formula	case	theory	remark	result
m-zirconia	Re(Zr), total magnetic moment 2 μB for q = -1 and 1 μB for q = -2, metastable configuration at q = -2	HISS	one charge is never the lowest (negative U)	ΔQ (-1/-2) 2.06 amu^½ Å; maximum ionic displacement between the -1 and -2 charge states 0.14 Å
monoclinic hafnium oxide	Sn(Hf)-V(O) complex, O site type: 3 × Hf at mean 2.08 Å, spin polarization 0 μB at q = 0 and 1 μB at q = -1	HSE	-	ΔQ (0/-1) 3.39 amu^½ Å; maximum ionic displacement between the 0 and -1 charge states 0.35 Å